Computed values

HSE06 on r²SCAN geometries run on silicon (Si) (Fd-3m, #227), cleavage fracture along a (111) sheet of He_i defects, 1.95 He atoms/nm² (1 per 4 primitive surface cells), charge-neutral supercell, cleaved between atomic layers 2.36 Å apart (remark: not checked against measurements; may depend on the slab's thickness; less certain, as the guest may lift the face's reconstruction) finished: change in relaxed work of separation per He atom (bulk-to-surface segregation energy, negative if embrittling) = -1.14 eV, relative change in relaxed work of separation with respect to the pure crystal = -11.7 %, Griffith work of fracture after relaxation (both fracture surfaces together) = 2.70 J m-2